{"compound": "(100) Pd3Fe surface", "space_group": "Pmmn", "system": "thickness t = 8.9 Å", "method": "PBE", "electron work function [eV]": 4.9}
{"compound": "indium monotelluride", "system": "neutral Te vacancy (V_{Te}) in a sheet, Te-rich case, periodic cell with 36 atoms", "method": "r2SCAN", "remark": "doubtful: it includes the strain energy of another functional's geometry", "defect formation energy [eV]": 2.3}